First-principles data

Li6FeNiN4 [I222]
functional: LDA
lattice parameter along the a axis: 4.647 Å
unit-cell parameter b: 4.683 Å
unit-cell edge length c: 9.255 Å

LiAuS [Fddd], neutral S vacancy, 24-atom cell
functional: PBE
theoretical largest E_g near the Fermi energy: 1.732 eV
theoretical HOMO-LUMO gap: 1.732 eV

ordered Hf0.5Zr0.5Se2 [P-3m1], neutral H interstitial defect, 24-atom cell, from the pure elements
functional: optB86b-vdW
remark: doubtful: it includes the strain energy of another functional's geometry
E_f: 0.96 eV

TaWMo [Fmm2], (100) face, 4.8 Å film
functional: revPBE
density of states within about 0.2 eV of the Fermi energy: 1.400 states/eV per atom